First-principles data

formula & case & theory & Se(center)–Cl(ligand) distance [angstrom] & Cl-Se-Cl bond angle [°] \\
\hline
gaseous SeCl2⁺ & doublet, cation of: selenium dichloride & ωB97X-D3(BJ) & 2.060 & 103 \\